Calculated properties

HSE06 hybrid DFT predicts that interstitial O atom in the vicinity of the a-Al2O3/a-InGa3Zn2O8 interface (6.4 Å into the amorphous InGa3Zn2O8 from interface 2, bonded to 1 O at charge +2, bonded to 1 Ga + 2 In + 1 Zn at charge -2) (remark: one site in one model; the defect moves or rebonds away from this site; this method missed its lab check) has a +1/0 CTL referenced to the VBM of amorphous InGa3Zn2O8 of 1.14 eV, a depth of the (+1/0) defect level below the conduction band edge of amorphous InGa3Zn2O8 of 1.72 eV, a +1/0 CTL referenced to the VBM of amorphous Al2O3 of 0.73 eV, a depth of the (+1/0) defect level below the conduction band edge of amorphous Al2O3 of 4.71 eV, a 0/-2 CTL referenced to the VBM of amorphous InGa3Zn2O8 of 1.63 eV and a depth of the (0/-2) defect level below the conduction band edge of amorphous InGa3Zn2O8 of 1.23 eV. HISS predicts that an O vacancy with 2 N in place of 2 O beside it near the interface of amorphous HfO2 on amorphous InGa3Zn2O8 (0.2 Å into the amorphous HfO2 from interface 1) (remark: one site in one model; a metastable level in HSE06; the glass itself may hold the carrier; includes a wider rearrangement of the stack; the same calculation in HSE06 missed its lab check) has a +2/+1 CTL referenced to the VBM of amorphous InGa3Zn2O8 of 3.70 eV.